Computed values

Crystal, Symmetry, Case, Functional, Remark, Result
WMoC, P21212, "(001) surface, 18.1 Å film", PET-MAD-S 1.6 (machine-learned potential), -, surface energy σ 3.43 J/m2
Sb2SeTe2, R3m, "sheet, 3 layers", PBE+D3(BJ), doubtful, electron affinity (EA) 5.13 eV
potassium cobalt oxide KCoO2, Cmme, "tin dopant on a cobalt site (Sn_Co), on 1 of 8 sublattice sites", r2SCAN, "doubtful: the moment doesn't fit the electron count, so bands are partly filled on this k-mesh", net spin magnetisation per cell 3.61 μB; highest spin moment of any atom 2.576 μB
CdTiBr3Cl3, -, sheet, PBE, doubtful: the cell and its end members may not have kept one structure, mixing energy relative to isostructural CdTiCl6 and CdTiBr6 sheets -3.607 meV/atom
ZrGeSi, C2/c, "(001) surface plane, 4.5 Å slab", PBEsol, -, computed Eg 0.00 eV
TiW2NbSi4, Pmm2, "neutral W vacancy (next to 6 Si, 4 Ti and 2 W), 32-atom cell, from the pure elements", PET-MAD-S 1.6 (machine-learned potential), -, E_form 1.49 eV
wolframite TaInO4, P2/c, -, optB88-vdW, -, computed Eg 3.56 eV
K-Ba compound KBa3, P63/mmc, -, PBEsol, -, volume per atom 61.8 A^3/atom
HfZrO4, I41/a, "(110) surface, 7.1 Å film", HSE03, -, ionization potential 6.69 eV
Zn2SSe, P3m1, "Li substituting for Zn (next to 3 S and 1 Se), 5.56% Li", PBE, -, computed widest gap in the density of states around EF 1.601 eV; computed HOMO-LUMO gap 0.000 eV
Sn2TiS3Se3, P3m1, "bismuth dopant on a tin site (Bi_Sn) (next to 3 S and 3 Se), 25% Bi substitution", r²SCAN+D3(BJ), -, electronic density of states near the Fermi level (within about 0.4 eV) 0.185 states/eV per atom
SnPb4Se4Te, Cm, -, PBEsol, -, a 7.519 Å; unit-cell edge length b 4.341 Å; unit-cell parameter c 17.90 Å